Calculated properties

| Crystal | Symmetry | Theory | Heat of formation [eV per atom] |
|---|---|---|---|
| orthorhombic GeIrMo | No. 74 | PBEsol | -0.1 |